Computed values

DFT (LDA) predicts that the L11 NiCu (10$\bar{1}$0) surface (film 4.9 angstroms in thickness) has a work function of 5.13 eV.

DFT (LDA) gives Y3ScIn2N6 (space group Pmmm) (remark: doubtful: it includes the strain energy of another functional's geometry) a formation energy of -1.37 eV atom⁻¹.

HSE06@PBE gives the (001) surface of tetragonal BaO2 (space group I4/mmm) (6.9 Å film) a calculated minimum direct energy gap of 4.246 eV.

DFT (PBE) predicts that Hf$_2$SnSiO$_8$ (space group #119) (remark: doubtful: it includes the strain energy of another functional's geometry) has an enthalpy of mixing ΔH$_{mix}$ from the I41/amd end members HfSiO$_4$ and HfSnO$_4$ of 30.30 meV atom⁻¹.